Calculated properties

Calculations on the (112) surface of Rh₅Zr₃ [Cmcm] with r2SCAN (remark: perhaps lowered by a distortion) yield an E_surf of 2.13 J/m^2.
Calculations on the (101) surface of silicon monoselenide [Pnma] with r²SCAN+D4 yield an E_surf of 0.17 J/m^2.
Calculations on the (101̄1) surface of barium antimonate [P3̄1m] with r²SCAN+rVV10 yield an E_surf of 1.01 J/m^2.
Calculations on the (001) surface of AlC₂Ti₄ [Cmcm] with r2SCAN yield an E_surf of 2.00 J/m^2.
With r²SCAN+rVV10, we obtain for the (151) surface of Hg₂LaTe [Cmcm] an E_surf of 0.71 J/m^2.
With r²SCAN+U, we obtain for the (111) surface of Mn₂O₁₂S₃Tl₂ [P2₁3] (remark: may be polar) an E_surf of 0.56 J/m^2.
Calculations on the (102) surface of rubidium ruthenate [Pnma] with r2SCAN yield an E_surf of 0.26 J/m^2.
Calculations on the (001) surface of HgIn₄Te₃ [C2/m] with r²SCAN+rVV10 yield an E_surf of 0.32 J/m^2.
With r2SCAN, we obtain for the (001) surface of SeSiY₂ [I4₁/amd] an E_surf of 0.75 J/m^2.
With r2SCAN, we obtain for the (112̄3) surface of cadmium metagermanate ilmenite [R3̄] an E_surf of 0.94 J/m^2.
Calculations on the (0001) surface of CoGaMn [P3̄m1] with r2SCAN yield an E_surf of 1.52 J/m^2.
With PBEsol, we obtain for the (001) surface of Li₆Sr₅ [Cmmm] an E_surf of 0.44 J/m^2.
With r2SCAN, we obtain for the (120) surface of O₃Sr [Aea2] (remark: may be polar) an E_surf of 0.88 J/m^2.
Calculations on the (010) surface of Ru₅Si₃ [Pbam] with r2SCAN yield an E_surf of 2.37 J/m^2.
Calculations on the (100) surface of Bi₂Se₂Te [Pnma] with r²SCAN+rVV10 yield an E_surf of 0.20 J/m^2.
With r²SCAN+rVV10, we obtain for the (011) surface of Mg3TeSe2 [Immm] an E_surf of 0.62 J/m^2.
Calculations on the (011̄5) surface of Bi₈S₃ [R3̄m] with r²SCAN+D4 yield an E_surf of 0.44 J/m^2.
With r2SCAN, we obtain for the (111) surface of O₄PbTl₂ [Fd3̄m] (remark: may be polar) an E_surf of 0.54 J/m^2.
With r2SCAN, we obtain for the (0001) surface of CrLiO₄Rb [P31c] (nonmagnetic calculation) (remark: may be polar) an E_surf of 0.43 J/m^2.
Calculations on the (010) surface of Mg2HgTe3 [Imm2] with r2SCAN yield an E_surf of 0.26 J/m^2.
Calculations on the (100) surface of Zr3SnO8 [P-43m] with r²SCAN+rVV10 yield an E_surf of 1.82 J/m^2.
With r²SCAN+rVV10, we obtain for the (100) surface of Sb4Te3Se3 [Cm] an E_surf of 0.16 J/m^2.
With r²SCAN+rVV10, we obtain for the (010) surface of Mg₂Te₃Zn [Cmc2₁] an E_surf of 0.41 J/m^2.
Calculations on the (112) surface of CaCu₂Si₂ [I4/mmm] with r2SCAN yield an E_surf of 1.22 J/m^2.